Computed values

- orthorhombic Lu2CrTh3O12 in Cmme: r²SCAN compression modulus 172 GPa
- SrIn2AsP in P-3m1: r2SCAN+rVV10 compression modulus 56 GPa
- orthorhombic Cu2Ge2AsP3 in Pmn21: r²SCAN compression modulus 88 GPa
- orthorhombic CaB4O7 in Pmn21: r²SCAN compression modulus 144 GPa
- Rb3K3BaHfNb6O21 in P1: r²SCAN compression modulus 121 GPa
- PbMo4Re2Se2S6 in P-1: r²SCAN compression modulus 76 GPa
- monoclinic Ag3VO4: r2SCAN+U compression modulus 71 GPa
- tetragonal NbB2 in I41/amd: r²SCAN compression modulus 301 GPa